[PBEsol] tetragonal In₂AuNi₃ (I4mm, no. 107): mean density of states in a window of roughly ±0.2 eV centred on EF = 0.661 states/eV per atom
[PBEsol] orthorhombic ordered NaMgSb₀.₅As₀.₅ (110) (Pmma, no. 51), 6.7 Å thick film: surface formation energy = 0.60 J m⁻²
[PBEsol] AlIn4As3Sb2 (Cm): alloy formation enthalpy from the Cm parent compounds In₅As₃Sb₂ and Al₅As₃Sb₂ = 5.438 meV per atom
[PBE+D3(BJ)] ZrTe2O8 (P-3m1): heat of formation = -1.43 eV/atom
[PBE] orthorhombic NiIrGe₂ (100) (Pmn2₁, no. 31), 7.3 Å thick film: average distance from each atom to its closest neighbor = 2.401 Å, slab thickness between the outermost nuclei = 5.601 Å, minimum distance between any two atoms = 2.357 Å
[LDA] ZrNi2 (Fd-3m), Fe substituting for Ni, 6.25% Fe: mean density of states in a window of roughly ±0.4 eV centred on EF = 1.025 states/eV per atom
[PBE] fcc Tc (001), 21.3 Å thick film: mean density of states in a window of roughly ±0.2 eV centred on EF = 1.167 states/eV per atom
[SevenNet-l3i5 (machine-learned potential)] ordered PbGeS₀.₅SeTe₀.₅, atomically thin sheet: heat of formation = -0.25 eV/atom
[optB86b-vdW] 1T-HfS₂: hole effective mass (harmonic mean over directions) = 0.630 m0
[PBEsol] trigonal In₂AlGa₃N₆ (101̄0) (P31m, no. 157), 4.9 Å thick film: surface formation energy = 1.72 J m⁻²
[PBE+D3] β-Ge₃N₄ (0001), 6.2 Å thick film (remark: doubtful: it includes the strain energy of another functional's geometry): surface formation energy = 2.03 J m⁻²
[LDA] MoS₂, Fe_Mo center in a sheet, Fe doping level: 14.3% (remark: doubtful): total magnetization of the cell = 0.221 Bohr magnetons, max. atomic spin moment ms = 0.156 Bohr magnetons
[SevenNet-0 (machine-learned potential)] beta-Ga₂O₃ (100), 6.1 Å thick film: surface formation energy = 0.42 J m⁻²
[PBEsol] ordered AlTe₀.₅Se₀.₅, atomically thin sheet (remark: doubtful): ionization energy = 5.22 eV
[PBEsol] tetragonal InRbS₂ (110) (I4̄2d, no. 122), 10.4 Å thick film: ionization energy = 5.15 eV
[PW91] β-Zn2V2O7 (C2/m), (110) surface, 15.1 Å film (remark: doubtful: it includes the strain energy of another functional's geometry): surface formation energy = 0.43 J m⁻²